## La<sub>10</sub>Bi<sub>3</sub>Te<sub>3</sub> (P-62m)
r2SCAN+rVV10 results
Drude plasma frequency: 2.62 eV
r.m.s. Fermi speed: 3.66 ×10⁵ m/s
ρ·λ: 29.1 ×10⁻¹⁶ Ω m²
ħω_p,min: 2.07 eV
ω<sub>p</sub>,max: 3.47 eV
resistivity–mean free path product along the best axis: 18.5 ×10⁻¹⁶ Ω m²

## Au<sub>5</sub>In<sub>2</sub> (C2/c)
DFT (r2SCAN) results
principal EFG component V<sub>zz</sub> at the In site: 4.82 ×10²¹ V/m²
electric field gradient asymmetry η at the indium nucleus: 0.88
In quadrupolar coupling magnitude: 90.0 MHz
highest ν<sub>NQR</sub>(In): 14.0 MHz

## K<sub>3</sub>NdDy<sub>2</sub>Se<sub>6</sub> (C2/m)
r2SCAN+rVV10 results
remark: 4f levels left out
convex hull distance ΔE<sub>hull</sub>: 3 meV per atom
density ρ: 5.05 g/cm³

## Ba<sub>3</sub>Sb<sub>2</sub>P (P-62m)
r2SCAN+rVV10 results
band-gap shift per unit pressure: -0.2 meV/GPa
calculated volumetric deformation potential of the energy gap: 0.01 eV
calculated volume deformation potential of the minimum direct band gap: 0.43 eV
incompressibility K: 34.2 GPa

## TiNbRh<sub>2</sub> (P4/mmm)
DFT (r2SCAN) results
optical absorption per unit volume of a small spherical particle in water between 400 and 700 nm: 10 μm²/μm³
optical absorption per unit volume of a small spherical particle in water between 700 and 1350 nm: 3.3 μm²/μm³

## RbMo3Te3 (P63/m, hexagonal)
r2SCAN+rVV10 results
elastic constant C<sub>11</sub>: 39.9 GPa
elastic constant C<sub>12</sub>: 16.9 GPa
elastic constant C<sub>13</sub>: 16.4 GPa
elastic constant C<sub>33</sub>: 183 GPa
elastic constant C<sub>44</sub>: 20.7 GPa

## BiAlS<sub>3</sub> (P2<sub>1</sub>/c)
r2SCAN+rVV10 results
effective mass of holes at 7° to the bc-plane normal: 0.81 m_0
b-axis hole effective mass: 1.3 m_0
effective mass of holes at 7° to the c-axis: 1.6 m_0

## Ba<sub>5</sub>Mo<sub>2</sub>N<sub>7</sub> (P-1)
DFT (r2SCAN) results
density of states effective mass for electrons: 1.9 m_0
effective conduction band density of states (300 K): 6.6e+19 cm⁻³
CB1–CB2 separation: 0.10 eV
hole effective mass: 13 m_0
m*<sub>DOS</sub>,h: 9.8 m_0
valence band effective density of states N<sub>v</sub> at room temperature: 7.7e+20 cm⁻³